- HfSn3S7Se (space group Pm), -1% uniaxial strain along [100]: B3LYP (remark: doubtful: the step to a band edge, which was taken from another method's bands, may not hold here) computed lowest direct band-gap energy E$_{dir}$ 1.686 eV
- orthorhombic Sn$_{4}$In$_{3}$Ag$_{5}$ (space group Pmm2): DFT (PBE) formation energy per atom 0.06 eV atom⁻¹
- tetragonal TaAlSr$_{2}$O$_{6}$ (space group P4/mmm), at 4 GPa: r2SCAN meta-GGA volume per atom 11.8 Å3/atom
- MnZnPBr (space group R3m): rev-vdW-DF2 volume per atom 20.5 Å3/atom
- tetragonal Co$_{6}$TaTi (space group P4/mmm): DFT (PBE) formation energy per atom -0.22 eV atom⁻¹
- wurtzite ZnO (space group P63mc), +1% uniaxial strain along [11-20], other dimensions held: Tersoff (force field) strain energy 0.723 meV per atom, applied uniaxial stress (σ > 0 for tension) 1.880 GPa
- monoclinic NiPdPt$_{2}$Ge$_{4}$ (space group Pm): DFT (PBE) volume per atom 16.3 Å3/atom
- C15 NbCr2 (space group Fd-3m): DFT (PBE) electronic DOS in a window of about ±0.2 eV centered on the Fermi energy 1.109 states/eV per atom
- Hg2Cd2SeSTe2 (space group Pmm2), -1% biaxial strain in the (001) plane: DFT-LDA computed energy gap 0.00 eV
- BaSrO2 (space group R-3m): PBEsol+D3(BJ) wavenumber of the lowest-lying optical phonon at the Brillouin zone centre (negative if imaginary) 79.98 cm^-1, average electronic part of the relative permittivity 4.147
- monoclinic VNb$_{2}$TaO$_{10}$ (space group Pm), at 12 GPa: PBE+U volume per atom 12.9 Å3/atom
- Ba2SrTi3O9 (space group Amm2): DFT (PBEsol) a 3.935 Å, unit cell dimension b 5.607 Å, lattice parameter c 16.84 Å, mass density 5.809 g/cm³, average nearest-neighbor distance 2.070 Å, minimum distance from Ti to its nearest neighbors 1.875 Å
- monoclinic WSSe (space group Cm), -1.6% biaxial strain in the (100) plane: GFN1-xTB (tight binding) hole eff. mass (directional harmonic avg.) 0.833 m_e, strain energy 6.415 meV per atom, average in-plane stress (tensile positive) -3.703 GPa
- orthorhombic CuIrMo$_{2}$ (space group Pmm2), at 8 GPa: DFT (PBEsol) distance from Ir to its farthest first-shell neighbor 2.768 Å, (V − V$_{0}$)/V$_{0}$ -2.618 %
- NbSSe, 2D form: DFT (PBE) wavenumber of the lowest-lying optical phonon at the Brillouin zone centre (negative if imaginary) 152.1 cm^-1
- orthorhombic Ni$_{3}$Pd$_{2}$PtCo$_{2}$ (space group Pmm2): DFT (PBEsol) electronic DOS in a window of about ±0.2 eV centered on the Fermi energy 1.442 states/eV per atom, spin polarisation in the vicinity of the Fermi level -73.75 %, maximum atom-resolved spin moment 1.870 Bohr magnetons
- hexagonal ScYO$_{3}$ (space group P6$_{3}$/mmc): DFT (PBE) volume per atom 13.8 Å3/atom
- orthorhombic MgSiSb$_{2}$ (space group Pna2$_{1}$): DFT (PBE) computed energy gap 0.73 eV
- Cr2CN (space group R-3m), spins ferromagnetic: DFT (PBEsol) formation energy per atom -0.19 eV atom⁻¹
- CsCl-type RbCl, -0.5% biaxial strain in the (110) plane: PET-OMat-S (machine-learned potential) strain energy 0.146 meV per atom, average in-plane stress (tensile positive) -0.148 GPa
- orthorhombic V$_{2}$Ca$_{2}$O$_{5}$ (space group Pbam): DFT (PBE) (remark: not the ground state) distance from O to its farthest first-shell neighbor 1.954 Å
- tetragonal BiPdLaSb (space group P4/nmm): PW91 electronic DOS in a window of about ±0.2 eV centered on the Fermi energy 0.642 states/eV per atom
- wurtzite BN, +1.5% biaxial strain in the (0001) plane, other dimensions held: PET-OMAD-S (machine-learned potential) strain energy 8.267 meV per atom, average in-plane stress (tensile positive) 14.48 GPa
- Lu2InGaO6 (space group P-6m2): DFT (PBEsol) (remark: without LO-TO splitting) highest Γ-point phonon frequency 685 cm^-1
- InB7N8 (space group Imm2): PET-OMAD-S (machine-learned potential) (remark: doubtful: it includes the strain energy of another functional's geometry) formation energy per atom -0.55 eV atom⁻¹
- MgZn6O7 (space group Imm2), +3% biaxial strain in the (001) plane, other dimensions held: PBE+D3(BJ) hole eff. mass (directional harmonic avg.) 0.528 m_e, strain energy 17.10 meV per atom, average in-plane stress (tensile positive) 7.036 GPa
- orthorhombic SrBa$_{3}$Si$_{8}$ (space group Cmmm), -0.8% biaxial strain in the (001) plane: DFT (PBEsol) volume per atom 23.7 Å3/atom
- alpha-quartz SiO$_{2}$ (space group P3$_{2}$21), -4.5% biaxial strain in the (0001) plane: HSEsol computed energy gap 7.82 eV; vs measured: unstrained SiO2 (α-quartz, P3121): band gap 8.9 eV
- orthorhombic VTaN$_{2}$ (space group Imm2): BLYP (remark: doubtful) electronic DOS in a window of about ±0.2 eV centered on the Fermi energy 0.103 states/eV per atom
- tetragonal Ni$_{3}$Co$_{3}$Fe$_{2}$ (space group P$\bar{4}$m2): EAM (force field) bulk modulus B 160 GPa
- MnS2 (space group Pa-3): SevenNet-0 (machine-learned potential) volume per atom 14.0 Å3/atom
- 4H-SiC (space group P63mc), +1.2% biaxial strain in the (0001) plane: DFT (PBE) a 3.130 Å, lattice parameter c 10.10 Å, mass density 3.107 g/cm³, average nearest-neighbor distance 1.903 Å, minimum distance from C to its nearest neighbors 1.900 Å, distance from C to its farthest first-shell neighbor 1.912 Å; vs measured: unstrained SiC (4H, P63mc): a = 3.081, c = 10.085 Å, density 3.22 g/cm³ (298 K, from lattice parameters)